First-principles data

Task: estimate the vdW-DF-C09 result for Sn5Ge10C (space group P3m1) (remark: doubtful: it includes the strain energy of another functional's geometry).
Answer: ΔHf 0.29 eV per atom

Q: What does PET-MAD-S 1.6 (machine-learned potential) give for Ir7Sn (space group Fm-3m)?
A: The ΔHf is 0.00 eV per atom.

Q: What does PBEsol give for ZrAlNi6 (space group P4/mmm)?
A: The ΔHf is -0.45 eV per atom.

Task: estimate the PET-MAD-S 1.6 (machine-learned potential) result for Ba2SrCu3In9 (space group Fmm2).
Answer: ΔHf -0.42 eV per atom

Task: estimate the MACE-MPA-0 (machine-learned potential) result for CsAuHgSe2 (space group Cmme).
Answer: ΔHf -0.56 eV per atom

Task: estimate the r²SCAN+rVV10 result for Nb3Mo3PbGe (space group R3).
Answer: ΔHf -0.09 eV per atom

Q: What does SevenNet-0 (machine-learned potential) give for CuNi7Sn8 (space group P-3m1)?
A: The ΔHf is -0.23 eV per atom.

Task: estimate the PBEsol result for TiMnPd6 (space group P4/mmm).
Answer: ΔHf -0.45 eV per atom